First-principles data

aqueous [CoF2(H2O)4]⁺ (octahedral, singlet) was studied in B3LYP-D4/C-PCM with 12 explicit outer waters, where its mean Co–F bond distance equals 1.856 Å, its average cobalt–water bond length equals 1.921 Å, its H-bond count with outer waters (solute as donor) equals 7 and its number of hydrogen bonds accepted from outer-sphere water molecules equals 3.

the [CoF4(OH)(H2O)]²⁻ anion in water (octahedral, singlet) was studied in B3LYP-D4/C-PCM with 12 explicit outer waters, where its mean Co–F bond distance equals 1.878 Å, its average Co–OH bond length equals 1.865 Å, its average cobalt–water bond length equals 1.979 Å, its H-bond count with outer waters (solute as donor) equals 2 and its number of hydrogen bonds accepted from outer-sphere water molecules equals 10.